DFT results

- interstitial B at the Σ5 (210)[001] symmetric tilt grain boundary in CsCl-type NiAl, 1 B atom per 0.37 nm² of GB, loaded normal to the GB at 0 K, lateral dimensions fixed, 88-site bicrystal, minimum width 5.7 Å, GB spacing 14 Å, strain relative to the clean bicrystal length, tension positive: RPBE (remark: not fully relaxed) tensile stress at 14.25% strain 11.2 GPa, tensile stress at 15% strain 10.9 GPa, tensile stress at 18% strain 9.4 GPa, tensile stress at 21% strain 9.4 GPa
- symmetric [1-210]-tilt grain boundary on (30-31) in hcp Ru, tension ⊥ GB, T = 0 K, fixed lateral cell, 60-site bicrystal, min. width 2.7 Å, GB–GB distance 12 Å, E_cut 450 eV, ε vs. clean bicrystal length, tension > 0: DFT-PBEsol (remark: a lower structure of the boundary may exist; the cell's two boundaries interact) tensile stress at 0% strain 0.5 GPa, tensile stress at 3% strain 13.8 GPa, tensile stress at 6% strain 22.7 GPa, tensile stress at 9% strain 26.4 GPa, tensile stress at 12% strain 30.2 GPa, tensile stress at 15% strain 32.9 GPa